DFT-LDA run on BaV2P2 (I4/mmm, tetragonal), As atom occupying a P lattice site (As(P)), 1 out of 10 (remark: doubtful: it includes the strain energy of another functional's geometry) finished: substitution energy = 0.50 eV
vdW-DF3-opt1 run on ZnWO4 (P21/c, monoclinic), (001) face, 10.3 Å thick film finished: electron affinity = 5.14 eV
PBEsol+DMFT run on Pr2Fe2O3Se2 (I4/mmm) finished: largest lasting moment of a d shell in the paramagnet = 3.745 μB, largest instantaneous moment of a d shell = 3.783 μB
HSE run on KAuO2 (Cmcm, orthorhombic), (100) face, 10.8 Å thick film finished: computed band gap = 2.68 eV
GGA-PBEsol run on CuBiO3, (001) film, about 13 Å thick (on the ordered crystal's own axes), with As for the outermost Bi finished: electron affinity = 5.91 eV
r2SCAN+rVV10 run on NiMoO4 (Cmcm, orthorhombic), (110) face, 9.4 Å thick film (remark: doubtful) finished: ionization energy = 5.68 eV
vdW-DF2 run on pyrite-type PdN2, Y atom occupying a Pd lattice site (Y(Pd)), doped with 25% yttrium finished: computed gap between filled and empty levels = 0.000 eV
PBEsol+DMFT run on La4Ni3O8 (I4/mmm, tetragonal) finished: largest lasting moment of a d shell in the paramagnet = 0.485 μB, largest instantaneous moment of a d shell = 1.054 μB
GGA-PBEsol run on Ti3TaAl4 (P4/mmm) finished: density of states within about 0.4 eV of the Fermi level = 0.784 states/eV per atom
EAM (force field) run on Fe4CoPt3 (I4/mmm, tetragonal) finished: volume = 12.3 Å³ per atom
HSE run on Rb2AgNiF6 (Fm-3m, cubic), (110) face, 8.9 Å thick film (remark: doubtful) finished: electron affinity = 5.95 eV
HSE run on InAl5N5P (Cm), neutral N vacancy (site 4 of 5), 36-atom cell finished: computed widest gap near the Fermi level = 0.887 eV, computed gap between filled and empty levels = 0.000 eV
GGA-PBEsol run on BaAgF5 (P-1, triclinic) finished: shear modulus (Hill average) = 14.04 GPa, Young's modulus (Hill average) = 35.17 GPa, Poisson's ratio (Hill average) = 0.253, longitudinal speed of sound in a polycrystal = 2.889 km/s, transverse speed of sound in a polycrystal = 1.663 km/s
r²SCAN run on Cd2OSe (Cmc21, orthorhombic), (110) face, 10.8 Å thick film (remark: doubtful: the cells may differ in a second way, such as a distortion that only some of them made, so their differences needn't come from the stated change) finished: electron affinity = 4.76 eV
HSE run on La8AgCu2 (C2/m), (110) surface, 14.8 Å film finished: density of states within about 0.2 eV of the Fermi level = 0.899 states/eV per atom
HSEsol run on Ta5NbC6 (P-3m1, trigonal) finished: density of states within about 0.4 eV of the Fermi level = 0.244 states/eV per atom
GGA-PBEsol run on Y2Pd4Ga3Ge (P-4m2, tetragonal), neutral missing Pd atom (v(Pd)) (site 2 of 3), periodic cell with 30 atoms finished: density of states within about 0.4 eV of the Fermi level = 0.507 states/eV per atom
mBEEF run on Ti2Te (I4/mmm) finished: density of states within about 0.2 eV of the Fermi level = 0.708 states/eV per atom, mean Fermi velocity = 3.967 10⁵ m/s
GGA-PBEsol run on Mn4Pt4Ni5 (I4/m, tetragonal) (remark: not the ground state) finished: magnetic moment = 1.26 μB per atom
r2SCAN+SOC run on Mo3Ge4Si2 (C2/m, monoclinic), As atom occupying a Ge lattice site (As(Ge)) (next to 3 Ge, 5 Mo and 2 Si), 1 out of 12 finished: density of states within about 0.4 eV of the Fermi level = 0.186 states/eV per atom
MGGAC run on rhombohedral LaGaO3 (R-3c, rhombohedral), Eu atom occupying a La lattice site (Eu(La)), 1 out of 8 finished: net spin moment of the cell = 6 μB, largest spin moment on one atom = 5.907 μB
r²SCAN run on CdHgZn6Te7Se (Cm, monoclinic) finished: mean distance from Te to its 4 nearest neighbours = 2.697 Å, mean distance from Se to its 4 nearest neighbours = 2.544 Å
r²SCAN run on Pb3SnSe4 (I4/mmm, tetragonal), (100) face, 15.2 Å thick film finished: electron affinity = 3.66 eV
sX-LDA run on CuGaSiO4 (I212121, orthorhombic), Al atom occupying a Si lattice site (Al(Si)), 1 out of 4 (remark: doubtful) finished: computed widest gap near the Fermi level = 2.169 eV